Simulation summary

1. diamond (C), Au_{i}: DD-RSH-CAM (remark: the guest may have taken a host atom's site) nearest-neighbour distance dNN of Au (neighbour: C), charge +2 1.91 Å, nearest-neighbour distance dNN of Au (neighbour: C), charge +1 1.90 Å, nearest-neighbour distance dNN of Au (neighbour: C), charge 0 1.87 Å, nearest-neighbour distance dNN of Au (neighbour: C), charge -1 1.87 Å